DFT results

monoclinic PbAl₂O₄ (P2₁/m)
functional: HSEsol
theoretical smallest direct gap: 3.890 eV

trigonal Pd₃Nb₂S₈ (P3̄m1)
functional: rVV10
theoretical band gap: 0.91 eV

rhombohedral Y₂PdZnO₆ (R3̄)
functional: HSE06
volume: 11.8 Å³ per atom

hexagonal FeWP₂ (P6̄m2)
functional: HSE03
theoretical band gap: 0.00 eV

cubic TaPd (Pm3̄m)
functional: LDA+SOC
density of states within about 0.2 eV of the Fermi level: 1.229 states/eV per atom
mean Fermi velocity: 4.017 10⁵ m/s
energy relative to the P4/nmm structure: 348.3 meV/atom

CoIr2Si4 (C2/m)
functional: r²SCAN
energy of formation: -0.46 eV per atom

hexagonal PtTi₂Se₂Te₄ (P6̄m2), keeping the PtMo₂Se₂Te₄ lattice
functional: mBEEF
theoretical band gap: 0.00 eV

tetragonal Nb₇Mn (I4/mmm)
functional: HSE06
lowest optical phonon at the zone centre (negative if imaginary): 115.3 cm⁻¹